{"compound": "TaC", "space_group": "No. 225", "system": "vacancy-mediated Os diffusion, substitutional on the C site, paired with V_C", "method": "r²SCAN", "Bader charge of Os (at the transition state) [e]": -1.22, "magnetic moment of Os (at the transition state) [μB]": 0, "relaxation volume (at the transition state) [Å³]": 19.0, "shortest Os-C distance (at the transition state) [Å]": 2.01, "shortest Os-Ta distance (at the transition state) [Å]": 2.41}
{"compound": "WC", "space_group": "No. 187", "system": "interstitial Os diffusion", "method": "r²SCAN", "Bader charge of Os (at the transition state) [e]": -0.43, "magnetic moment of Os (at the transition state) [μB]": 0, "relaxation volume (at the transition state) [Å³]": 20.2, "shortest Os-C distance (at the transition state) [Å]": 2.01, "shortest Os-W distance (at the transition state) [Å]": 2.30}
{"compound": "TaSi2", "space_group": "No. 180", "system": "Os dopant on a Si site (Os_Si)", "method": "r²SCAN", "Bader charge of Os [e]": -1.17, "magnetic moment of Os [μB]": 0, "relaxation volume [Å³]": 4.8, "shortest Os-Si distance [Å]": 2.52, "shortest Os-Ta distance [Å]": 2.66}
{"compound": "HfC", "space_group": "No. 225", "system": "Os dopant on a Hf site (Os_Hf)", "method": "r²SCAN", "Bader charge of Os [e]": 0.78, "magnetic moment of Os [μB]": 0, "relaxation volume [Å³]": -6.3, "shortest Os-C distance [Å]": 2.29}
{"compound": "MoP", "space_group": "No. 187", "system": "vacancy-mediated Os diffusion, substitutional on the Mo site, paired with V_Mo", "method": "r²SCAN", "remark": "a structure wasn't relaxed in its final electronic state", "Bader charge of Os (in the lowest state) [e]": -0.03, "magnetic moment of Os (in the lowest state) [μB]": 0, "relaxation volume (in the lowest state) [Å³]": -4.6, "shortest Os-P distance (in the lowest state) [Å]": 2.45, "shortest Os-Mo distance (in the lowest state) [Å]": 3.14}
{"compound": "TiC", "space_group": "No. 225", "system": "Os dopant on a Ti site (Os_Ti)", "method": "r²SCAN", "Bader charge of Os [e]": 0.96, "magnetic moment of Os [μB]": 0, "relaxation volume [Å³]": -1.7, "shortest Os-C distance [Å]": 2.16}